Within DFT-r2SCAN, Mn<sub>7</sub>GeN<sub>2</sub> (P4/mmm, No. 123) is found to have a real part of the relative permittivity at 633 nm of 2.0 and a dielectric loss factor ε″ at 633 nm wavelength of 17.
Within DFT-r2SCAN, Zr<sub>2</sub>Ni<sub>2</sub>Ge (zirconium nickel germanide) (P4/mbm, No. 127) is found to have a real part of the relative permittivity at 633 nm of 3.0 and a dielectric loss factor ε″ at 633 nm wavelength of 23.
W<sub>2</sub>RhB<sub>2</sub> (tungsten rhodium boride) (Immm, No. 71) was studied in DFT-r2SCAN, where its real part of the relative permittivity at 633 nm equals 3.2 and its dielectric loss factor ε″ at 633 nm wavelength equals 33.
intermetallic PdPtCuSn (I-4m2, No. 119) was studied in DFT-r2SCAN, where its real part of the relative permittivity at 633 nm equals -2.7 and its dielectric loss factor ε″ at 633 nm wavelength equals 12.
Pd<sub>8</sub>P<sub>2</sub>Te (C2/m, No. 12) was studied in DFT-r2SCAN, where its real part of the relative permittivity at 633 nm equals -5.3 and its dielectric loss factor ε″ at 633 nm wavelength equals 15.
YFeRuP<sub>2</sub> (yttrium iron ruthenium phosphide) (I-4m2, No. 119) was studied in DFT-r2SCAN, where its real part of the relative permittivity at 633 nm equals 5.4 and its dielectric loss factor ε″ at 633 nm wavelength equals 15.
Within DFT-r2SCAN, intermetallic SrAu<sub>2</sub>Ga<sub>5</sub> (Immm, No. 71) is found to have a real part of the relative permittivity at 633 nm of -11 and a dielectric loss factor ε″ at 633 nm wavelength of 27.
Mg3Ag5Sn (P63/mcm) was studied in DFT-r2SCAN, where its real part of the relative permittivity at 633 nm equals -24 and its dielectric loss factor ε″ at 633 nm wavelength equals 20.
Within DFT-r2SCAN, RhPt<sub>3</sub>Sb<sub>4</sub> (rhodium platinum antimonide) (P2/m, No. 10) is found to have a real part of the relative permittivity at 633 nm of -12 and a dielectric loss factor ε″ at 633 nm wavelength of 17.
intermetallic Sc<sub>2</sub>AuZn<sub>16</sub> (R3m, No. 160) was studied in DFT-r2SCAN, where its real part of the relative permittivity at 633 nm equals 2.0 and its dielectric loss factor ε″ at 633 nm wavelength equals 23.
Within r2SCAN+rVV10, La3PtTe2 (I4/mmm) is found to have a real part of the relative permittivity at 633 nm of 5.2 and a dielectric loss factor ε″ at 633 nm wavelength of 3.8.
Mn<sub>4</sub>Al<sub>13</sub>Si<sub>4</sub> (manganese aluminum silicide) (F-43m, No. 216) was studied in DFT-r2SCAN, where its real part of the relative permittivity at 633 nm equals 8.4 and its dielectric loss factor ε″ at 633 nm wavelength equals 24.
Within DFT-r2SCAN, ordered Mg<sub>0.5</sub>Zn<sub>2.5</sub>Au<sub>2</sub> (C2/m, No. 12) is found to have a real part of the relative permittivity at 633 nm of -21 and a dielectric loss factor ε″ at 633 nm wavelength of 20.
intermetallic SrZn<sub>2</sub>Al<sub>5</sub> (Immm, No. 71) was studied in DFT-r2SCAN, where its real part of the relative permittivity at 633 nm equals 1.4 and its dielectric loss factor ε″ at 633 nm wavelength equals 40.
Within DFT-r2SCAN, intermetallic RhPd<sub>2</sub>Cu (P4/mmm, No. 123) is found to have a real part of the relative permittivity at 633 nm of -18 and a dielectric loss factor ε″ at 633 nm wavelength of 24.
Mn<sub>4</sub>AlGeC<sub>2</sub> (P-6m2, No. 187) was studied in DFT-r2SCAN, where its real part of the relative permittivity at 633 nm equals 4.1 and its dielectric loss factor ε″ at 633 nm wavelength equals 31.
Within DFT-r2SCAN, intermetallic Li<sub>2</sub>AuSn (F-43m, No. 216) is found to have a real part of the relative permittivity at 633 nm of -5.2 and a dielectric loss factor ε″ at 633 nm wavelength of 1.9.
LiPd7 (Fm-3m) was studied in DFT-r2SCAN, where its real part of the relative permittivity at 633 nm equals -15 and its dielectric loss factor ε″ at 633 nm wavelength equals 15.
CsTlAgCl<sub>4</sub> (cesium thallium silver chloride) (Cmcm, No. 63) was studied in r2SCAN+rVV10, where its real part of the relative permittivity at 633 nm equals 1.4 and its dielectric loss factor ε″ at 633 nm wavelength equals 2.1.
intermetallic ScNiZn (Cmcm, No. 63) was studied in DFT-r2SCAN, where its real part of the relative permittivity at 633 nm equals -3.2 and its dielectric loss factor ε″ at 633 nm wavelength equals 14.
Within DFT-r2SCAN, intermetallic CaHfPt<sub>2</sub> (P4/mmm, No. 123) is found to have a real part of the relative permittivity at 633 nm of -5.7 and a dielectric loss factor ε″ at 633 nm wavelength of 9.4.
Within DFT-r2SCAN, PtCuIn (P4/nmm) is found to have a real part of the relative permittivity at 633 nm of -13 and a dielectric loss factor ε″ at 633 nm wavelength of 9.4.
Within DFT-r2SCAN, intermetallic Mg<sub>12</sub>Zn<sub>6</sub>Ga (R-3, No. 148) is found to have a real part of the relative permittivity at 633 nm of -37 and a dielectric loss factor ε″ at 633 nm wavelength of 18.
intermetallic Zr<sub>2</sub>V<sub>3</sub>Mo (R-3m, No. 166) was studied in DFT-r2SCAN, where its real part of the relative permittivity at 633 nm equals 1.5 and its dielectric loss factor ε″ at 633 nm wavelength equals 37.